DFT results

Ru2Pt(001) surface [Immm], film 16.3 angstroms in thickness / DFT (PBEsol) / surface formation energy 3.65 J/m^2
δ-WN [P-6m2], (11-20) surface, 4.3 Å film / DFT (PBE) / surface formation energy 1.89 J/m^2
copper monotelluride(110) surface [Fm-3m], film 5.7 angstroms in thickness / DFT (r2SCAN) (remark: doubtful: it includes the strain energy of another functional's geometry) / surface formation energy 0.60 J/m^2
Mg4S3Te [P3m1], (11-20) surface, 8.3 Å film / DFT (PBEsol) / surface formation energy 0.43 J/m^2
beta-copper(II) pyrophosphate(110) surface [C2/m], film 10.4 angstroms in thickness / DFT (r2SCAN) (remark: doubtful: it includes the strain energy of another functional's geometry) / surface formation energy 0.54 J/m^2
cubic barium fluoride(111) surface, film 3.6 angstroms in thickness / DFT-LDA (remark: doubtful: it includes the strain energy of another functional's geometry) / surface formation energy 0.46 J/m^2 [expt.: surface energy = 0.28 J/m² (single crystal, (111) face, low temperature, cleavage)]
rutile vanadium dioxide(100) surface [P42/mnm], film 4.6 angstroms in thickness / PBE+U (remark: doubtful: it includes the strain energy of another functional's geometry) / surface formation energy 0.95 J/m^2
zirconium carbosulfide MAX phase(11-20) surface [P63/mmc], film 3.4 angstroms in thickness / DFT (PBE) / surface formation energy 1.73 J/m^2
CrMo3C2N2 [P-6m2], (11-20) surface, 4.2 Å film / DFT (PBE) (remark: doubtful: it includes the strain energy of another functional's geometry) / surface formation energy 2.75 J/m^2
CsCl-type CsI [Pm-3m], (110) surface, 13.2 Å film / DFT (r2SCAN) (remark: doubtful: it includes the strain energy of another functional's geometry) / surface formation energy 0.14 J/m^2
Cd2Hg2S3Se [P3m1], (11-20) surface, 8.5 Å film / DFT (PBEsol) (remark: doubtful: it includes the strain energy of another functional's geometry) / surface formation energy 0.32 J/m^2
SnGe4Te5(010) surface [Cm], film 4.2 angstroms in thickness / DFT (PBEsol) / surface formation energy 0.29 J/m^2
rock salt yttrium monoxide(001) surface, film 14.5 angstroms in thickness / DFT-LDA (remark: doubtful: it includes the strain energy of another functional's geometry) / surface formation energy 1.19 J/m^2
MoCrSi2(001) surface [P21], film 14.1 angstroms in thickness / DFT-LDA (remark: doubtful: it includes the strain energy of another functional's geometry) / surface formation energy 2.59 J/m^2
delta′-niobium nitride(10-10) surface [P63/mmc], film 10.3 angstroms in thickness / DFT (PBE) / surface formation energy 2.22 J/m^2
lithium nitride(10-10) surface [P6/mmm], film 12.5 angstroms in thickness / DFT (PBE) (remark: doubtful: it includes the strain energy of another functional's geometry) / surface formation energy 0.47 J/m^2
magnesium silicon nitride(11-20) surface [P3m1], film 9.3 angstroms in thickness / DFT (PBEsol) / surface formation energy 0.94 J/m^2
zinc-blende CdSe [F-43m], (110) surface, 10.8 Å film / DFT-LDA (remark: doubtful: it includes the strain energy of another functional's geometry) / surface formation energy 0.43 J/m^2
nickel germanide(010) surface [Pmmn], film 8.4 angstroms in thickness / DFT (r2SCAN) (remark: doubtful: it includes the strain energy of another functional's geometry) / surface formation energy 1.21 J/m^2
NiPt(11-20) surface [R-3m], film 9.4 angstroms in thickness / DFT-LDA (remark: doubtful: it includes the strain energy of another functional's geometry) / surface formation energy 2.88 J/m^2
Fe4Co(001) surface [C2/m], film 10.3 angstroms in thickness / DFT (r2SCAN) (remark: doubtful: it includes the strain energy of another functional's geometry) / surface formation energy 3.79 J/m^2
L11 PtPd(11-20) surface [R-3m], film 7.0 angstroms in thickness / PET-OMat-S (machine-learned potential) / surface formation energy 1.74 J/m^2
C14 Be2Fe(10-10) surface, film 3.6 angstroms in thickness / DFT (PBEsol) / surface formation energy 3.19 J/m^2
Ta3Ge2Si4(001) surface [C222], film 19.9 angstroms in thickness / PET-OMat-S (machine-learned potential) / surface formation energy 2.07 J/m^2
NiCu2Al4(11-20) surface [R3m], film 6.9 angstroms in thickness / DFT (PBE) / surface formation energy 1.17 J/m^2
Be3Ni [I4/mmm], (100) surface, 4.7 Å film / DFT (PBEsol) / surface formation energy 2.56 J/m^2
CdHgSeTe [P3m1], (11-20) surface, 8.9 Å film / DFT (PBEsol) / surface formation energy 0.17 J/m^2
K2PtSi2(11-20) surface [P-3m1], film 11.5 angstroms in thickness / SCAN (remark: doubtful: it includes the strain energy of another functional's geometry) / surface formation energy 0.19 J/m^2
Ga4AlSb5(11-20) surface [R3m], film 8.8 angstroms in thickness / PET-OMat-S+D3(BJ) (machine-learned potential) / surface formation energy 0.68 J/m^2
L10 NiZn(110) surface [P4/mmm], film 11.5 angstroms in thickness / DFT-LDA / surface formation energy 2.64 J/m^2
Cu2Zn(100) surface [C2/m], film 3.9 angstroms in thickness / PET-MAD-S 1.6 (machine-learned potential) / surface formation energy 1.60 J/m^2
ScNbC2(11-20) surface [R-3m], film 4.8 angstroms in thickness / PET-OMAD-S (machine-learned potential) / surface formation energy 3.35 J/m^2